Y3IrPt2In3 [P-62m] by r2SCAN meta-GGA -> worst-axis resistivity scaling figure of merit ρ0 × λ 18.9 ×10⁻¹⁶ Ω m²
Cs3Ti2Br9 [Cmc21] by r²SCAN+U+rVV10 -> effective mass of electrons along the crystallographic a axis 2.5 m_e, effective electron mass in the c direction 5.5 m_e
V2WSe6 [C2/m] by r²SCAN+rVV10 -> Drude plasma frequency 1.14 eV, square root of the mean-square Fermi velocity 2.05 ×10⁵ m/s, ρ0 × λ 84.1 ×10⁻¹⁶ Ω m², plasma frequency along the direction where it is lowest 0.37 eV, largest principal plasma frequency 1.56 eV, ρλ product along the best axis 47.0 ×10⁻¹⁶ Ω m²
MnZrF6 [C2/m] by r²SCAN+U+rVV10 -> electron effective mass along a direction 8° from [101] 2.8 m_e, effective mass of electrons along the crystallographic b axis 5.1 m_e, electron effective mass along a direction 8° from [10−1] 8.1 m_e
BaSm2O4 [Pnma] by r2SCAN meta-GGA -> barium 5p occupation number per atom 5.9, occupied Ba 5p band center relative to the valence band maximum -10.75 eV, samarium 5d occupation number per atom 1.3, occupied Sm 5d band center relative to the valence band maximum -1.81 eV, oxygen 2p occupation number per atom 5.0, occupied O 2p band center relative to the valence band maximum -1.21 eV
K2SrZn2O4 [C2/m] by r²SCAN shifted to the HSE06 gap -> refractive index for 589 nm light polarised at an angle of 19° to the a-axis 1.74, real part of the refractive index for E ∥ b at 589 nm 1.78, refractive index at 589 nm at 60° to the c axis 1.86
CsAlVF6 [Imma] by r²SCAN+U -> E_form -3.48 eV atom⁻¹
calcium pyrotantalate (Ca2Ta2O7) [Cmc2_1] by r2SCAN meta-GGA -> electron band mass 0.81 m_e